Computed values

1. zinc-blende TlBi(110) surface, 4.8 Å film: PBEsol electron affinity (EA) 3.89 eV
2. SnGe in P63mc, (10-10) surface, 11.1 Å film, hydrogen-capped: LDA electron affinity (EA) 4.00 eV
3. PbHgS2(11-20) surface in R3m, No. 160, 8.2 Å film: LAK electron affinity (EA) 3.59 eV
4. CdCl2-type NiCl2 in R-3m, sheet, 3 layers: PBE+D2 electron affinity (EA) 5.49 eV
5. wurtzite AlN(11-20) surface, 6.2 Å film: PBE electron affinity (EA) 2.92 eV; vs lab value: AlN (P63mc): electron affinity 1.9 eV
6. ordered Hf0.5Zr0.5O2(001) surface in P21, No. 4, 5.2 Å film: WC electron affinity (EA) 0.96 eV
7. rutile SnO2(001) surface in P42/mnm, No. 136, 6.4 Å film: revPBE+D3(BJ) electron affinity (EA) 6.40 eV; vs lab value: SnO2 (rutile, P42/mnm): electron affinity 4.5 eV (approximate, from conduction band minimum versus vacuum)
8. Ga2AlAs3(010) surface in Imm2, No. 44, 6.1 Å film: PBE+D3 electron affinity (EA) 4.84 eV
9. Bi2Sb2STe5 in Pm, No. 6, 2D form, 3 layers: r2SCAN+D3(BJ) (remark: doubtful) electron affinity (EA) 4.84 eV
10. α-SnS(010) surface in Pnma, No. 62, 8.0 Å film: HSE06@PBE electron affinity (EA) 3.87 eV; vs lab value: SnS (Pnma): electron affinity 3.65 eV (single crystal, 300 K, XPS and IPES)
11. GaN, (110)-oriented film, about 11 Å thick: PBEsol electron affinity (EA) 4.26 eV
12. rock-salt LiI(110) surface, 17.0 Å film: r2SCAN+D3(BJ) electron affinity (EA) 1.71 eV; vs lab value: LiI (Fm-3m): electron affinity 1.4 eV
13. monoclinic ZrO2 in P21/c, (010) surface, 5.2 Å film: HSE06@PBE electron affinity (EA) 1.34 eV; vs lab value: ZrO2 (phase not stated): electron affinity 2.07 eV
14. hexagonal-diamond Ge(11-20) surface in P63/mmc, No. 194, 10.0 Å film, hydrogen-capped: r²SCAN electron affinity (EA) 3.24 eV
15. ordered In0.5Ga0.5Se in P-3m1, No. 164, 2D form, 2 layers: PBE+D3(BJ) electron affinity (EA) 4.60 eV
16. MgGeN2(11-20) surface in R3m, No. 160, 9.6 Å film: HSE06@PBE electron affinity (EA) 3.83 eV